Simulation summary

When an O atom (bonded to 1 In and 2 Ga; 3.60 Å from the defect) at an O vacancy holding two H (charge 0; as two H on metals; the missing O was bonded to 1 In, 1 Ga and 1 Zn; nearest metals Zn at 2.1 Å, In at 2.1 Å, Zn at 2.7 Å, Ga at 3.0 Å and Ga at 3.1 Å) in a-InGaZnO4 (cooling rate 3 K/ps) is calculated with HSE06 on r2SCAN geometries (remark: such values missed their lab check; a learned potential made the glass), the C_Q(¹⁷O) is 5.79 MHz.